{"compound": "bare monoclinic HfO2(001)", "system": "N atom (bonded to H and 2 Si; donating an H bond to O) of intact adsorbed SiMe3(NHSiMe3), coverage 0.95 per nm²", "method": "HSE06 ΔSCF on r²SCAN+rVV10 geometries", "remark": "not checked against measurements; the surface is metastable, as it has a lower form; at best metastable, as a reacted form is lower; a bond of the surface opens", "N 1s core-level shift relative to N bonded to H and 2 Si in gas-phase SiMe3(NHSiMe3) [eV]": -0.25}
{"compound": "dried amorphous SiO2 surface with strained, exposed Si and a free OH density of 1.4 nm⁻²", "system": "N atom (bonded to 2 C and Ta, and to Si of the surface; one of 2 alike) of intact adsorbed Ta(NMe2)5, coverage 0.69 per nm²", "method": "r²SCAN ΔSCF on r²SCAN+rVV10 geometries", "remark": "not checked against measurements; one small patch, and a learned potential made the glass; the surface is metastable, as it has a lower form; at best metastable, as a reacted form is lower", "N 1s core-level shift vs. N bonded to 2 C and Ta in gas-phase Ta(NMe2)5, averaged over 5 such atoms [eV]": 1.58, "initial-state part of the N 1s shift relative to N bonded to 2 C and Ta in gaseous Ta(NMe2)5, a mean over 5 such atoms [eV]": 2.18, "screening contribution to the N 1s binding-energy shift relative to N bonded to 2 C and Ta in pentakis(dimethylamido)tantalum vapour, averaged over 5 such atoms [eV]": -0.60}